Calculated properties

Calculations on the first transition state in the aqueous cleavage of the Si-O bond of Si(OH)3-OGe(OH)3 (a cluster model of SiGe's oxide) by HO2⁻ (keeping its O-O bond) (3 further explicit waters, etchant at 1 mol/L, associative path; at this point: Si-O forms) with ωB97M-V/SMD//B3LYP-D4 yield a WBI(Si–O_leaving) of 0.71, an intrinsic atomic orbital partial charge on the central silicon atom of 1.89 e, a leaving-oxygen IAO charge of -0.98 e and a Wiberg bond index of the forming Si–O bond of 0.21.